Calculated properties

compound	symmetry	functional	result
tetragonal SrPbHfTiO6	I-4, tetragonal	DFT-PBEsol	highest Γ-point phonon frequency of the simulation cell 805.8 cm-1
cubic In4AsN3	P-43m, cubic	SevenNet-l3i5 (machine-learned potential)	highest Γ-point phonon frequency of the simulation cell 453.1 cm-1; ΔE_mix vs. F-43m InAs and F-43m InN 144.4 meV atom⁻¹
cubic Cu3AgI4	P-43m, cubic	DFT-PBEsol	highest Γ-point phonon frequency of the simulation cell 151.0 cm-1; ΔE_mix vs. F-43m CuI and F-43m AgI 10.00 meV atom⁻¹
tetragonal Ba2Sr2HfNbTi2O12	P-4m2, tetragonal	MACE-MPA-0 (machine-learned potential)	highest Γ-point phonon frequency of the simulation cell 793.4 cm-1
monoclinic In2SeTe	Cm, monoclinic	PBE+D3(BJ)	highest Γ-point phonon frequency of the simulation cell 207.4 cm-1
orthorhombic Ba6Sr6Pb4SO3	Fmm2, orthorhombic	SevenNet-0 (machine-learned potential)	highest Γ-point phonon frequency of the simulation cell 324.6 cm-1
orthorhombic Ba2SnPbZr4O12	Amm2, orthorhombic	DFT-PBEsol	highest Γ-point phonon frequency of the simulation cell 781.8 cm-1
tetragonal CaPbHf2O6	I-42m, tetragonal	SevenNet-l3i5+D3(BJ) (machine-learned potential)	highest Γ-point phonon frequency of the simulation cell 792.5 cm-1
ZrSnO4	I41/a	rigid-ion Morse (force field)	highest Γ-point phonon frequency of the simulation cell 839.2 cm-1
orthorhombic Nb2WO8	Cmmm, orthorhombic	PET-OMat-S (machine-learned potential)	highest Γ-point phonon frequency of the simulation cell 846.6 cm-1
monoclinic Hf2MoWO10	Cm, monoclinic	PET-MAD-S 1.6 (machine-learned potential)	highest Γ-point phonon frequency of the simulation cell 981.8 cm-1
orthorhombic HfMoO5	Pmc21, orthorhombic	DFT-r2SCAN	highest Γ-point phonon frequency of the simulation cell 1022 cm-1
cubic K2SnCl6	Fm-3m	DFT-PBEsol	highest Γ-point phonon frequency of the simulation cell 305.7 cm-1
cubic LaY3Al4O12	Im-3m, cubic	MACE-MPA-0+D3(BJ) (machine-learned potential)	highest Γ-point phonon frequency of the simulation cell 791.8 cm-1
AlSb	F-43m	DFT (LDA)	highest Γ-point phonon frequency of the simulation cell 344.8 cm-1
tetragonal ScAlN2	P4/mmm, tetragonal	DFT-r2SCAN	highest Γ-point phonon frequency of the simulation cell 652.9 cm-1